DFT results

Q: What does PBEsol give for P substituting for S in pyrite FeS2 (Pa-3) (12.5% P)?
A: The total magnetic moment per cell is 1 μ_B and the maximum local spin moment is 0.312 μ_B.

Q: What does r²SCAN+rVV10 give for a neutral missing Ge atom (site 2 of 2) in SiGe2N4 (P21/m) (28 atoms/cell)?
A: The total magnetic moment per cell is 4 μ_B and the maximum local spin moment is 0.677 μ_B.

Task: estimate the PBE+D3(BJ) result for Bi replacing Se (next to 3 Mo) in MoWSe4 (P-6m2) (substituted fraction x = 1/16) (remark: doubtful).
Answer: total magnetic moment per cell 0.382 μ_B and maximum local spin moment 0.044 μ_B

Q: What does HSEsol give for Sb replacing Ge in Ge3Si3N8 (R3) (substituted fraction x = 1/6) (remark: doubtful)?
A: The total magnetic moment per cell is 0.997 μ_B.

Q: What does PBEsol give for a neutral missing As atom in chalcopyrite BeSiAs2 (32 atoms/cell)?
A: The total magnetic moment per cell is 0.926 μ_B and the maximum local spin moment is 0.104 μ_B.

Task: estimate the r²SCAN+rVV10 result for a neutral missing Si atom (site 3 of 5) in SnSi5C6 (P3m1) (48 atoms/cell) (remark: doubtful).
Answer: total magnetic moment per cell 0.248 μ_B and maximum local spin moment 0.325 μ_B

Q: What does PBE give for Pb substituting for K in KTaO3 (Pm-3m) (12.5% Pb) (remark: doubtful)?
A: The total magnetic moment per cell is 0.000 μ_B and the maximum local spin moment is 0.000 μ_B.

Task: estimate the PBE result for a neutral Ga vacancy (site 3 of 3) in InGa3O6 (Cm) (30-atom cell).
Answer: total magnetic moment per cell 2.999 μ_B and maximum local spin moment 0.625 μ_B

Task: estimate the PBEsol result for a neutral missing As atom in In2PAs (P-4m2) (32 atoms/cell) (remark: doubtful).
Answer: total magnetic moment per cell 0.224 μ_B and maximum local spin moment 0.012 μ_B

Task: estimate the r2SCAN result for a neutral missing Rb atom in cubic RbCaF3 (40 atoms/cell).
Answer: total magnetic moment per cell 1 μ_B

Q: What does LDA give for a neutral H interstitial in Hf3TiO8 (I-42m) (24-atom cell)?
A: The total magnetic moment per cell is 0.999 μ_B and the maximum local spin moment is 0.481 μ_B.

Task: estimate the LDA result for Cl substituting for O in ferroelectric LiNbO3 (R3c) (1 in 24) (remark: doubtful: the moment doesn't fit the electron count, so bands are partly filled on this k-mesh).
Answer: total magnetic moment per cell 0.733 μ_B and maximum local spin moment 0.262 μ_B

Q: What does mBJ give for O substituting for N in Mg2SnSiN4 (I-4) (1 in 16)?
A: The total magnetic moment per cell is 1 μ_B and the maximum local spin moment is 0.304 μ_B.

Q: What does PBE+D3(BJ) give for Hg replacing Al in GaAlN2 (C222) (-1.5% equibiaxial strain in (110) ∥ cubic {100}, replacing 1 in every 8) (remark: doubtful: the moment doesn't fit the electron count, so bands are partly filled on this k-mesh)?
A: The total magnetic moment per cell is 0.829 μ_B and the maximum local spin moment is 0.081 μ_B.

Q: What does r2SCAN give for a neutral missing Si atom (site 2 of 2) in Sn3GeSi2N8 (Pm) (28 atoms/cell) (remark: doubtful)?
A: The total magnetic moment per cell is 4 μ_B and the maximum local spin moment is 0.689 μ_B.

Q: What does PBEsol give for Co replacing Si (next to 1 Ge and 3 Si) in SiGe (P-1) (substituted fraction x = 1/16) (remark: doubtful)?
A: The total magnetic moment per cell is 0.221 μ_B and the maximum local spin moment is 0.076 μ_B.

Task: estimate the rVV10 result for a neutral Mg vacancy (site 2 of 4) in Mg6O5S (P2/m) (24-atom cell) (remark: doubtful: the moment doesn't fit the electron count, so bands are partly filled on this k-mesh).
Answer: total magnetic moment per cell 0.985 μ_B and maximum local spin moment 0.296 μ_B

Q: What does r2SCAN give for Hf4S5ClSe2 (P3m1) (middle pair) (remark: doubtful: the moment doesn't fit the electron count, so bands are partly filled on this k-mesh)?
A: The total magnetic moment per cell is 0.699 μ_B and the maximum local spin moment is 0.044 μ_B.

Task: estimate the PBE result for Si replacing N (next to 2 In and 4 Sc) in YSc2In2N5 (Immm) (10% Si doping) (remark: doubtful).
Answer: total magnetic moment per cell 0.244 μ_B and maximum local spin moment 0.054 μ_B

Q: What does LDA give for Zn replacing In in AlIn2GaO6 (P-6m2) (substituted fraction x = 1/6)?
A: The total magnetic moment per cell is 1 μ_B and the maximum local spin moment is 0.111 μ_B.

Q: What does PBE give for Fe replacing Sc (site 2 of 3) in InSc3Al2N6 (P3m1) (substituted fraction x = 1/9)?
A: The total magnetic moment per cell is 5 μ_B and the maximum local spin moment is 3.665 μ_B.

Q: What does r2SCAN give for Co replacing Ni in NiFeSb (R3m) (substituted fraction x = 1/8) (remark: doubtful: the moment doesn't fit the electron count, so bands are partly filled on this k-mesh)?
A: The total magnetic moment per cell is 0.717 μ_B and the maximum local spin moment is 3.302 μ_B.

Task: estimate the PBEsol result for a neutral missing Ge atom in HfGe2SiO8 (Cmmm) (24 atoms/cell) (remark: doubtful: the moment doesn't fit the electron count, so bands are partly filled on this k-mesh).
Answer: total magnetic moment per cell 2.532 μ_B and maximum local spin moment 0.514 μ_B

Q: What does HSE06 give for a neutral missing Cu atom in CuIn2O4 (I41/amd) (28 atoms/cell)?
A: The total magnetic moment per cell is 5 μ_B and the maximum local spin moment is 0.991 μ_B.